Computed values

alpha-Al2O3 (space group R-3c), Cd on Al's site, charge +1, spin 1, about C3 symmetry, nucleus: Al with 6 O at 1.85 to 1.98 Å, 1.88 Å from the atom with the most spin, mean of 3 alike
functional: HSE06
remark: the isotropic part lacks core polarization
a$_{iso}$(²⁷Al): -4.55 MHz
axial part b of the aluminum-27 hyperfine interaction (A∥ = A$_{iso}$ + 2b): 0.54 MHz

wurtzite AlN (space group P63mc), Ga on Al's site next to a vacancy of Al, charge 0, spin 3/2, about Cs symmetry, nucleus: Al with 4 N at 1.86 to 1.89 Å, 1.86 Å from the atom with the most spin, mean of 2 alike, the higher in isotropic coupling's size of 2 such
functional: HSE06
remark: the isotropic part lacks core polarization
a$_{iso}$(²⁷Al): -8.60 MHz
axial part b of the aluminum-27 hyperfine interaction (A∥ = A$_{iso}$ + 2b): 0.39 MHz